Computed values

According to LDA, Zn₆STe₅ (space group C222) has an average volume per atom of 25.7 Å3/atom.
According to r²SCAN, ordered NiGe₀.₅Si₀.₅ (space group Pmn2₁) has an electronic density of states near the Fermi level (within about 0.4 eV) of 0.285 states/eV per atom.
According to HSEsol+SOC, CaScB₄ (space group P6/mmm) has an average volume per atom of 10.8 Å3/atom.
At the SevenNet-l3i5 (machine-learned potential) level, Ru₂Cu₃ (space group I4/mmm) (remark: without LO-TO splitting) shows a highest phonon wavenumber at q = 0 (without LO–TO splitting) of 227 cm-1.
According to GGA-PBEsol, MgAgTe₂ (space group Amm2) (remark: without LO-TO splitting) has a highest phonon wavenumber at q = 0 (without LO–TO splitting) of 222 cm-1.
At the BEEF-vdW level, KPd₂P₂ (space group I4/mmm) shows an electronic density of states near the Fermi level (within about 0.2 eV) of 0.487 states/eV per atom, a Hill shear modulus of 19.12 GPa, a Hill Young's modulus EH of 48.40 GPa, a C11 of 94.13 GPa, a C12 of 13.12 GPa and a C13 of 18.85 GPa.
According to evGW0@r²SCAN, ordered BCl₁.₅I₁.₅ (space group Pm) has a calculated Eg of 6.16 eV.
According to r²SCAN, PdAu₂Zn₂ (space group R-3m) (at 4.5 GPa) has a volume change of -2.966 %.
At the HSE06 level, In₂Ga₃As₂Sb₃ (space group R3m) ((10-10)-plane biaxial strain: -0.5%) shows a strain-induced change in total energy of 0.514 meV/atom and a half-trace of the in-plane stress tensor (compression negative) of -0.612 GPa.
According to r²SCAN, HfTaCu (space group P4/nmm) has a frequency of the lowest Γ-point optical mode (negative values denote imaginary frequencies) of 68.93 cm-1.
At the rev-vdW-DF2 level, HfZr₂S₂Se₄ (space group P3m1) ((0001)-plane biaxial strain: +1.5%) shows a strain-induced change in total energy of 4.833 meV/atom and a half-trace of the in-plane stress tensor (compression negative) of 2.086 GPa.
According to GAM, Pb₃CdS₄ (space group Pmmm) has an average volume per atom of 27.1 Å3/atom.